First-principles data

formula  space group  method  maximum atom-resolved spin moment [μB]
Mg4Zn11FeSe8Te8  P3m1  PBEsol+U  3.559